Simulation summary

Mo substituting for Al at the Σ3 (111)[1-10] symmetric tilt grain boundary in IrAl with the CsCl structure, one solute atom per 0.62 nm² by r²SCAN (remark: not checked against measurements; the fracture surfaces are metastable) -> change in Griffith work of interfacial separation per solute atom (Rice-Wang, negative if embrittling), solute at the energetically preferred site on either fracture surface 0.40 eV, change in ideal work of separation per area, solute in its most stable free-surface site on either side 0.10 J m⁻², fracture-surface segregation energy, lowest over the sites of both surfaces, relative to substitutional solute in bulk IrAl (negative = attractive) -1.98 eV
3C polytype of SiC (F-43m) with lead substituting for 6.25% of the carbon at a dopant density of 3.0×10²¹ cm⁻³, periodic array of neutral dopants, at the undoped r2SCAN lattice, no spin-orbit coupling by HSE06 on r2SCAN geometries (remark: not checked against measurements; the doped cell is a semimetal; the valence band edge is ill-defined) -> calculated VBM-referenced mean energy of the in-gap impurity band (IB) 0.91 eV, calculated energy of the in-gap impurity band bottom with respect to the valence band edge 0.54 eV, calculated highest energy of the in-gap dopant band relative to the VB edge 1.47 eV, occupied fraction of the impurity-derived gap states 99 %, percentage lead character of the dopant-induced band in the gap 32 %, projection of the in-gap impurity band onto the atoms adjacent to Pb 22 %
cyclopentadienyl overlayer on Ni$_2$Al$_3$(10-11) (Al-terminated), 1.21 nm² cell by rev-vdW-DF2 -> WF at 3.3 per nm² 3.85 eV, Δq$_{Bader}$ per adsorbate (mean, negative for electron gain) at 3.3 nm⁻² -1.36 e, WF at 4.1 per nm² 4.28 eV, Δq$_{Bader}$ per adsorbate (mean, negative for electron gain) at 4.1 nm⁻² -0.94 e, WF at 5.0 per nm² 4.27 eV, Δq$_{Bader}$ per adsorbate (mean, negative for electron gain) at 5.0 nm⁻² -0.93 e
La+V co-substituted ZrO$_2$ with the tetragonal P42/nmc structure (cation-site fractions: 3.12% La, 3.12% V), stress-free, one quasi-random Zr30LaVO64 cell by HSE06 (remark: not checked against measurements) -> smallest pseudocubic lattice constant 5.092 angstrom, length of the middle pseudocubic axis 5.098 angstrom, longest pseudocubic lattice constant 5.224 angstrom
zinc-blende SiGe, Re$_\text{Si}$, an ordered alloy, charge 0, spin 1/2, about D2d symmetry, nucleus: Re with 4 Ge at 2.42 to 2.43 Å, part of the defect and with the most spin by DD-PBE0 on HSE06 geometries -> spin density integrated over the atom's Voronoi cell 0.835 electrons
α-cristobalite SiO2(101) with 4.9 single silanols per nm², band of the antisymmetric C-H stretch of CH2 bonded to two C (mixed with the antisymmetric C-H stretch of CH3 bonded to C; antisymmetric C-H stretch of CH2 bonded to C and Si; one mode per cell) at the reacting site after the step O-H* + Si(nPr)(OMe)3 → O-Si(nPr)(OMe)2* + MeOH, 1.6 nm² cell by PBEsol (remark: the product may have lower forms) -> mean length of the bonds involved in the stretch 1.105 angstrom
reaction cyclo[C(CH3)(NCH3)N(CH3)SiH2]* → SiH2C(CH3)(NCH3)2* on Ni/Si-terminated NiSi(010) (axes b < a < c) by harmonic transition-state theory on r2SCAN+rVV10//rev-vdW-DF2 (remark: the same calculation in rev-vdW-DF2 missed its lab check on barriers; a bond is so stretched that an adsorbate may be little more than its pieces; the barrier may be far too high, as the path may not begin at the reactant's lowest pose; only an estimate, as no saddle converged) -> log10(k$_1$/s⁻¹), forward step, T = 200 °C 10.8, log10(k$_1$/s⁻¹), forward step, T = 300 °C 11.2, log10(k$_1$/s⁻¹), forward step, T = 400 °C 11.5
O_i near the a-Al$_2$O$_3$/a-InGaZnO$_4$ interface, 4.4 Å into the amorphous InGaZnO4 from interface 1, bonded to 2 O at charge +2, bonded to 2 Ga + 1 Zn at charge -2 by HSE06 (remark: one site in one model; a metastable level; the glass itself may hold the carrier; the defect moves or rebonds away from this site; its depth differs with its charge; this method missed its lab check; includes rebonding) -> optical (vertical) transition level ε$_{opt}$(+1→0) with respect to the valence band maximum of amorphous InGaZnO$_4$ 2.82 eV, E$_{rel}$ (q: +1 → 0, after the vertical transition) 2.05 eV, mass-weighted displacement ΔQ between charge states +1 and 0 17.4 amu^½ Å
three-coordinated Si defect (2 × Si, 1 × O neighbors) near the interface of Si(001) with SiO$_2$, 1.2 Å into the Si from interface 1, total charge 0, reaction: Si-F + H2O → Si-OH + HF by HSE06 (remark: one path at one site in one model; an end point may not be fully relaxed; not checked against measurements) -> forward reaction barrier 1.62 eV, activation energy of the reverse reaction 1.13 eV, reaction energy, ΔE 0.50 eV
gas-phase dissociation SbMe2(NiPr2) → SbMe(NiPr2) + CH3 by PBE0-D3(BJ)//ωB97X-D3(BJ) (remark: not checked against measurements) -> bond dissociation energy (BDE) at 0 K 2.40 eV
Mg-substituted Pbca Hf$_{0.25}$Zr$_{0.75}$O$_2$ (antipolar orthorhombic), Mg/(all cations) = 6.25%, compensating O vacancy site fraction = 3.12%, stress-free, one quasi-random Zr23Hf7Mg2O62 cell by r²SCAN (remark: not checked against measurements) -> total energy difference with respect to the polar Pca2_1 polymorph -8.3 meV per formula unit
V_O–H complex near the a-HfO$_2$/a-SiO$_2$ interface, model 2, 0.3 Å into the amorphous HfO2 from interface 1 by HSE06 (remark: one site in one model; a lower structure may be missing; not checked against measurements) -> binding energy (positive if bound) relative to interstitial H 3.9 Å into the amorphous SiO$_2$, Fermi level at mid-gap of amorphous HfO$_2$ -0.05 eV
one Sc atom on a perfect InSe monolayer without a substrate by rev-vdW-DF2 on r2SCAN+rVV10 geometries (remark: the same calculation in r2SCAN+rVV10 missed its lab check; a lower state that displaces an atom of the sheet isn't counted) -> binding energy at the most stable site, relative to the free atom (positive = bound) 3.24 eV
one Ta atom on free-standing pristine monolayer 1H-MoS$_2$, at 4% biaxial tension by rev-vdW-DF2 on r2SCAN+rVV10 geometries (remark: not checked against measurements; the highest hop lies on one face, not in the crossing; assumes that the spin changes freely) -> through-sheet diffusion barrier from the deepest site 2.87 eV
alpha-Al$_2$O$_3$, C$_\text{O}$–F$_\text{O}$ center, charge 0, spin 1/2, about C1 symmetry, nucleus: Al with 4 O at 1.82 to 2.08 Å and 1 C at 1.97 Å, 1.97 Å from the atom with the most spin by PBEsol on HSE06 geometries -> e²qQ/h of ²⁷Al -11.2 MHz, spin density integrated over the atom's Voronoi cell 0.040 electrons
bare C54-phase TiSi$_2$(001), N atom (in C6H18N3Ti; bonded to 2 C and Ti, and to Ti of the surface; one of 2 alike) of reacted TiCp(NMe2)3 (split into C6H18N3Ti (on Si and Ti) and C5H5 (on Ti)), coverage 0.64 per nm² by PBEsol ΔSCF on r2SCAN+rVV10 geometries (remark: its lab check passed, but had no case like this; the thin slab distorts; the surface is metastable, as it has a lower form; other products may be lower) -> N 1s core-level binding energy relative to E$_F$ (calibrated against one experimental peak) 398.50 eV
amorphous Ga-Zn oxide (Ga:Zn = 1:2), O atom (neighbours Ga at 1.83 Å (which has 4 O), Ga at 1.95 Å (5 O), Zn at 2.14 Å (4 O), Zn at 2.37 Å (5 O); 2.97 Å from the defect) at an O vacancy (charge +2; the missing O was bonded to 2 Ga and 1 Zn; nearest metals Zn at 2.8 Å, Ga at 2.9 Å, Ga at 3.0 Å, Zn at 3.0 Å and Ga at 3.3 Å), 1 eV broadening, energy scale calibrated to ZnO's measured peak by r2SCAN with a full core hole (remark: not checked against measurements; a learned potential made the glass; includes a lasting rearrangement of the glass) -> cross section at the 1st of 3 maxima in the O K-edge NEXAFS spectrum 1.32 Mb, oxygen K-edge photoabsorption cross section at peak 2 of 3 0.45 Mb, σ$_{abs}$ at the 3rd of 3 O K-edge peaks 0.49 Mb
H_i in the interfacial region of HfSiO$_4$ on Si(001), 0.2 Å into the amorphous HfSiO4 from interface 2, the lower (001) face of Si against HfSiO4, bonded to 1 O at charge +1, bonded to 1 Si at charge -1 by HSE06 (remark: one site in one model; its depth differs with its charge; this method missed its lab check; includes rebonding) -> vertical charge transition level above the Si VBM (charge 0 → +1) -0.12 eV, E$_{rel}$ (q: 0 → +1, after the vertical transition) 0.77 eV, mass-weighted displacement ΔQ between charge states +1 and 0 9.1 amu^½ Å
TiO$_2$ (anatase, 24 f.u.) with 2 of the Ti sites occupied by Ga and 1 of the O sites vacant, lowest arrangement found, stress-free, space group P2/m, the ideal anatase cell's axes a ≤ b by PBEsol (remark: not checked against measurements; its symmetry isn't settled) -> lattice parameter a 3.743 angstrom, unit-cell dimension b 3.795 angstrom, c 9.672 angstrom, V/Z 34.35 Å3, greatest deviation of any interaxial angle from 90° 0.3 deg
Mg/Pd(111) (single adatom) by PBEsol (remark: the same calculation in r2SCAN+rVV10 missed its lab check on barriers) -> ΔE$_{hop}$, easy direction 0.087 eV
zinc-blende CdTe in F-43m, interstitial Al by G0W0@r2SCAN + r2SCAN+rVV10 relaxation energies (remark: a lower state may be missing; spin-orbit coupling matters here, and is left out; a charge may not be stable; the guest may have taken a host atom's site; not converged with the cell's size; not checked against measurements) -> transition level ε(3+/2+) measured from the VBM 0.90 eV, transition level ε(2+/+) measured from the VBM 0.91 eV
RuTi in Pm-3m, dissolved Na, rich limits set by the pure elements or spontaneous vacancies, ignoring other compounds by optB86b-vdW on r2SCAN geometries (remark: the same calculation in r2SCAN missed its lab check; this route is in doubt) -> equilibrium E$_a$ for Ru-vacancy-assisted diffusion from the ground-state site, Ru-rich 8.81 eV, equilibrium activation energy for diffusion by the Ru vacancy mechanism, relative to its most stable site (Ti-rich limit) 4.98 eV
N vacancy with added H near the Al$_2$O$_3$/Al$_{0.25}$Ga$_{0.75}$N(0001) interface, 1.5 Å into the Al0.25Ga0.75N from interface 1, the Ga face, (0001), of Al0.25Ga0.75N against Al2O3 by HISS (remark: one site in one model; includes a wider rearrangement of the stack; not checked against measurements) -> hydrogen binding energy (positive when bound, relative to the free atom) for a charge-conserving reaction at q = 0 2.80 eV
the transition state of the gas-phase protolysis Ir(hfac)(CO)2 + N2H4 → Ir(NH2NH)(CO)2 + Hhfac, singlet path, step 2 of 2; Hhfac: hexafluoroacetylacetone (enol), hfac: hexafluoroacetylacetonate by ωB97X-D3(BJ) -> magnitude of the imaginary vibrational frequency 580 1/cm, net Hirshfeld charge on the first reactant moiety -0.33 e
substitutional Ti on the Al sublattice at the Al$_3$Sc(111)/bilayer graphene coincidence interface, substituting for Al 0.6 Å from the interface plane, one solute atom per 0.87 nm², matched at 3:16 surface cells, rotated by 30°, graphene strained by 1.8% and 1.8% by r2SCAN+rVV10 (remark: not checked against measurements; an idealized interface, with no sites tried inside the graphene; the solute relaxes over 1 Å off that site) -> bulk-to-segregation-site energy difference for the solute, substitutional in bulk Al$_3$Sc as reference (negative = exothermic segregation) 0.15 eV
gas-phase dissociative electron attachment e⁻ + LaEt2(NH2) → LaEt2 + NH2⁻ by B2GP-PLYP-D3(BJ)//ωB97X-D3(BJ) (remark: not checked against measurements) -> reaction threshold energy from thermochemistry at 0 K 3.41 eV
In1 P1, Ta$_\text{In}$, net spin 0 μB at charge +2 and 1 μB at charge +1 by DD-r2SCAN + one-dimensional multiphonon theory with HSE06 coupling (remark: the carrier changes its orbital on the way; other routes probably dominate; such values missed their lab check badly, and real capture can be far faster) -> hole trapping cross-section at 300 K, direct multiphonon mechanism, trap charge +1 before capture 6.3e-23 cm²
sinoite (Si$_2$N$_2$O), Cr$_\text{Si}$, charge +1, spin 1/2, about C1 symmetry, nucleus: N with 1 Cr at 1.75 Å and 2 Si at 1.77 Å, 1.75 Å from the atom with the most spin by PBEsol on HSE06 geometries -> ¹⁴N Fermi contact hyperfine constant -6.68 MHz, ¹⁴N anisotropic hyperfine constant b (A∥ = a + 2b) -2.91 MHz, ¹⁴N nuclear quadrupole coupling constant 0.36 MHz, spin density integrated over the atom's Voronoi cell -0.025 electrons
pristine Cu(111), Cl atom (in Cl4Ta; bonded to Ta) of the adsorbed product of the step TaCl5 → TaCl4* + Cl*, coverage 1.14 per nm² by r2SCAN+rVV10 (remark: the product may have lower forms) -> bond distance R(Cl–Ta) 2.29 angstrom, z coordinate relative to the highest non-hydrogen atom of the slab without adsorbate 3.3 angstrom
orthorhombic C1 N4 Si2 in Aea2, Se$_\text{N}$, on the 8b site with 1 C neighbours at a mean 1.21 Å by HSE06 (remark: this method missed its lab check) -> max. stable charge state q 1 e, q$_{min}$ (lowest stable charge state) -1 e
cubic diamond (C), Au$_\text{C}$, charge +2, spin 1/2, about C3v symmetry, nucleus: C with 4 C at 1.50 to 1.56 Å and 1 Au at 2.54 Å, 1.5 Å from the atom with the most spin, mean of 3 alike by HSE06 -> carbon-13 contact hyperfine coupling -18.9 MHz, dipolar part of the ¹³C hyperfine interaction, (A∥ − A$_{iso}$)/2 1.65 MHz, spin density integrated over the atom's Voronoi cell 0.002 electrons, N$_s$↑ − N$_s$↓ in the atom's PAW sphere -0.003 electrons, local p-channel spin population (PAW-sphere projection) -0.007 electrons
Si(100)-(2×1), with one H on each dimer atom, reaction Si-H* + La(iPrCp)3 → Si-La(iPrCp)2* + iPrCpH (ligand exchange on a hydrogen-ended surface), 1.18 nm² cell by RPBE//r2SCAN+rVV10 (remark: not checked against measurements) -> overall energy barrier including desorption (largest rise from any state to a subsequent one) 2.28 eV